In3S4 (I41/amd), Cd substituting for In (6-fold site), 1 in 12
functional: rev-vdW-DF2
remark: doubtful: it includes the strain energy of another functional's geometry
substitution energy E_sub: -0.5 eV